crystal	method	density of electronic states g(E) within roughly 0.2 eV on either side of the Fermi level [states/eV per atom]	avg. Fermi velocity v_F [10⁵ m/s]	direction-averaged Drude plasma frequency [eV]	(ρλ)_avg over directions [10⁻¹⁶ Ω m²]
fluorite-type Sn2Pt	GGA-PBEsol	0.347	8.803	5.876	13.92